DFT results

When magnesium mercury zinc selenide (MgHg2Zn2Se5) (No. 119) is calculated with vdW-DF-C09, the reciprocal of the direction-averaged inverse hole effective mass is 0.139 mₑ.